DFT results

pristine (111) facet of Cu, ordered monolayer of the carboxylic acid C7H5F9O2 (R-COOH → RCOO* + ½ H2, R = 1H,1H,2H,2H-perfluorohexyl); r²SCAN+rVV10 on rev-vdW-DF2 geometries (remark: not checked against measurements; a small difference, which magnifies errors); differential reaction energy per molecule from 2.60 to 3.04 molecules/nm² (negative = favorable): -2.1 eV; differential reaction energy per molecule from 3.04 to 3.64 molecules/nm² (negative = favorable): -1.4 eV
amorphous SiO2 with 4.1 OH/nm², inhibitor layer of 1-hexene (bound by BuCHCH2 + H* → C6H13*), 1.45 nm² cell; ωB97M-V//r²SCAN+rVV10 (remark: r2SCAN+rVV10 missed its lab check on layers' densities and losses; one patch of a glass that a learned potential made; the slab has a lower form; this layer may not form); mean reaction energy of the molecules added between 0 and 0.7 per nm²: -1.30 eV; mean reaction energy of the molecules added between 0.7 and 1.4 per nm²: -1.11 eV; mean reaction energy of the molecules added between 1.4 and 2.1 per nm²: -1.18 eV; mean reaction energy of the molecules added between 2.1 and 2.8 per nm²: -1.07 eV; mean reaction energy of the molecules added between 2.8 and 3.4 per nm²: -0.94 eV; mean reaction energy of the molecules added between 3.4 and 4.1 per nm²: -0.15 eV
clean TiN(100), inhibitor layer of pyridine (bound by pyridine → C5H4N* + ½ H2), 1.78 nm² cell; rev-vdW-DF2//r²SCAN+rVV10 (remark: r2SCAN+rVV10 missed its lab check on layers' densities and losses; its electronic state is in doubt); mean reaction energy of the molecules added between 3.4 and 3.9 per nm²: -0.70 eV; mean reaction energy of the molecules added between 3.9 and 4.5 per nm²: -0.32 eV; mean reaction energy of the molecules added between 4.5 and 5 per nm²: -0.02 eV
amorphous Al2O3 with 7.2 OH/nm², inhibitor layer of aniline (bound by aniline + OH* → C6H6N* + H2O), 1.11 nm² cell; optB88-vdW//r²SCAN+rVV10 (remark: r2SCAN+rVV10 missed its lab check on layers' densities and losses; one patch of a glass that a learned potential made; the full layer is unfavourable at 200 °C and 100 Pa; the slab has a lower form); mean reaction energy of the molecules added between 3.6 and 4.5 per nm²: 0.44 eV; mean reaction energy of the molecules added between 4.5 and 5.4 per nm²: 1.80 eV
bare monoclinic HfO2(-111), ordered monolayer of the carboxylic acid C11H5F17O2 (R-COOH → RCOO* + H*, R = 1H,1H,2H,2H-perfluorodecyl, H* on a surface anion); optB88-vdW on rev-vdW-DF2 geometries (remark: not checked against measurements; a small difference, which magnifies errors); differential reaction energy per molecule from 2.29 to 3.44 molecules/nm² (negative = favorable): -3.2 eV
bare Ru(0001), ordered monolayer of the carboxylic acid C5H10O2 (R-COOH → RCOO* + ½ H2, R = butyl); BEEF-vdW on rev-vdW-DF2 geometries (remark: not checked against measurements; a small difference, which magnifies errors); differential reaction energy per molecule from 3.97 to 4.54 molecules/nm² (negative = favorable): -1.3 eV; differential reaction energy per molecule from 4.54 to 5.29 molecules/nm² (negative = favorable): -0.7 eV
amorphous TiO2 with 4.1 OH/nm², inhibitor layer of butanethiol (bound by BuSH + OH* → C4H9S* + H2O), 1.46 nm² cell; rev-vdW-DF2//r²SCAN+rVV10 (remark: r2SCAN+rVV10 missed its lab check on layers' densities and losses; one patch of a glass that a learned potential made); mean reaction energy of the molecules added between 0 and 0.7 per nm²: -0.13 eV; mean reaction energy of the molecules added between 0.7 and 1.4 per nm²: 0.12 eV; mean reaction energy of the molecules added between 1.4 and 2 per nm²: 0.04 eV
bare Cu2O(111), ordered monolayer of the thiol C11H25NS (R-SH → RS* + H*, R = 11-aminoundecyl, H* on a surface anion); BEEF-vdW on rev-vdW-DF2 geometries (remark: not checked against measurements; a non-stoichiometric surface may be more stable; a small difference, which magnifies errors; at one density or more, the molecules pull a cation off the surface, and may etch it; at one density or more, includes a rearrangement of the surface); differential reaction energy per molecule from 3.23 to 4.84 molecules/nm² (negative = favorable): -2.0 eV
clean (110) surface of tungsten, inhibitor layer of hexanethiol (bound by HexSH → C6H13S* + ½ H2), 1.48 nm² cell; RPBE//r²SCAN+rVV10 (remark: r2SCAN+rVV10 missed its lab check on layers' densities and losses); mean reaction energy of the molecules added between 4 and 4.7 per nm²: -0.50 eV; mean reaction energy of the molecules added between 4.7 and 5.4 per nm²: 0.09 eV; mean reaction energy of the molecules added between 5.4 and 6.1 per nm²: 0.53 eV; mean reaction energy of the molecules added between 6.1 and 6.7 per nm²: 5.17 eV
clean (110) surface of molybdenum, inhibitor layer of trimethoxy(propyl)silane (bound by Si(nPr)(OMe)3 → SiC5H13O2* + CH2O* + ½ H2), 1.54 nm² cell; optB88-vdW//r²SCAN+rVV10 (remark: r2SCAN+rVV10 missed its lab check on layers' densities and losses; the first product reacted further); mean reaction energy of the molecules added between 0 and 0.7 per nm²: -2.62 eV; mean reaction energy of the molecules added between 0.7 and 1.3 per nm²: -2.45 eV; mean reaction energy of the molecules added between 1.3 and 2 per nm²: -1.34 eV